Computed values

Nb3Mo3PtAl (Pmm2, no. 25) by PET-OMat-S (machine-learned potential) (remark: without LO-TO splitting) → ω_max(Γ) 318 cm-1
TiMo3N4 (P2/m, no. 10) by MACE-MPA-0 (machine-learned potential) (remark: without LO-TO splitting) → ω_max(Γ) 606 cm-1
Hg2SeTe (P-4m2) by LDA (remark: without LO-TO splitting) → ω_max(Γ) 159 cm-1
SbAlNP (P3m1, no. 156), lattice parameters set to GaAlNP values by PBEsol (remark: without LO-TO splitting) → ω_max(Γ) 703 cm-1